| Compound | Symmetry | Theory | Absorption cross section per unit volume of a small sphere in water from 400 to 700 nm [μm²/μm³] | Absorption cross section per unit volume of a small sphere in water from 700 to 1350 nm [μm²/μm³] |
|---|---|---|---|---|
| Sn4Pd3Sr2Ge | P-4m2 | r2SCAN | 24 | 5.1 |
| Zn4Rh2Ba3 | C2/m | r2SCAN | 20 | 6.8 |
| Al5Rh6Sc | Cmmm | r2SCAN | 16 | 6.0 |
| GaIrRhTi | F-43m | r2SCAN | 7.7 | 4.3 |
| V2CrSi | Ama2 | r2SCAN | 8.9 | 3.1 |
| Mo2NbSi6 | C222 | r2SCAN | 6.9 | 1.7 |
| Ga2Au3Ag | C2/c | r2SCAN | 14 | 2.9 |
| HoTe3 (holmium tritelluride) | Cmcm | r2SCAN+rVV10 | 23 | 1.9 |
| GaZn3Hf4 | Pmmm | r2SCAN | 15 | 4.9 |
| InRu6Nb5 | P2/m | r2SCAN | 7.3 | 3.6 |
| ZnTi2ZrC | P4/mmm | r2SCAN | 13 | 4.1 |
| In4CuRhSc2 | Amm2 | r2SCAN | 14 | 5.5 |
| CaMgRh | P-62m | r2SCAN | 21 | 4.6 |
| InNiDy | P-62m | r2SCAN | 15 | 6.3 |
| Ba3SrTe2O9 | P-3m1 | r2SCAN | 8.2 | 12 |
| Sn4Au3RhSr2 | P-4m2 | r2SCAN | 24 | 5.3 |
| V5Sb | Cmmm | r2SCAN | 9.5 | 4.3 |
| AuAgTl2Te2 | P-6m2 | r2SCAN+rVV10 | 7.3 | 1.7 |
| Ni4ZrSc2Ge4 | Immm | r2SCAN | 14 | 5.0 |
| InAg2GeS4 | I-4 | r2SCAN | 6.9 | 2.7 |
| RhNi7 | Fm-3m | r2SCAN | 11 | 3.3 |
| Ni2BaSbAs | I4mm | r2SCAN | 23 | 12 |
| AlGa12Y3 | P4/mmm | r2SCAN | 7.6 | 1.9 |
| Al2Zn15Mg2 | R-3m | r2SCAN | 5.6 | 2.1 |
| Ti3Sn | Pm-3m | r2SCAN | 17 | 5.3 |
| LaRu2Si2N | I4/mmm | r2SCAN | 16 | 7.7 |
| ZrTeS | P63mc | r2SCAN+rVV10 | 17 | 2.1 |
| Ag2ScSr | P4/mmm | r2SCAN | 31 | 10 |
| Sn2InLa2 | P4/mbm | r2SCAN | 14 | 5.0 |
| NbTi2B6 | P6/mmm | r2SCAN | 15 | 6.1 |
| CaPt2InGe | P4/nmm | r2SCAN | 29 | 6.1 |
| V4BC2 | Cmcm | r2SCAN | 13 | 4.2 |